Calculated properties

* Pt4Au5 (I4/mmm, tetragonal), (110) face, slab thickness = 18.1 Å: r²SCAN surface energy 1.75 J/m2
* Ga2Al2NP3 (R3m), (11-20) surface, 3.7 Å film: r²SCAN surface energy 0.48 J/m2